When the band of the antisymmetric Si-O stretch of O bonded to two Si (the 3rd highest in wavenumber of 3 such; one mode per cell) on amorphous SiO$_{2}$ with surface trimethylsilyloxy (2.1 nm⁻²) and OH (2.1 nm⁻²) species (1.5 nm² supercell) is calculated with PBEsol (remark: such values missed their lab check in r2SCAN+rVV10; one small patch, and a learned potential made the glass), the harmonic wavenumber is 1002 cm-1.

When a pair made of Sb on a lattice site and C at an interstitial site ($\mathrm{Sb_{Si}}$–$\mathrm{C_{i}}$) in diamond cubic Si [Fd$\bar{3}$m] (charge 0, Cs symmetry, local vibrational mode: the 2nd highest of 3, mainly a stretch of Si-C) is calculated with HSE06 at r²SCAN's lattice, the ω$_{harm}$ (64-site cell, 1 k-point) is 891 cm-1.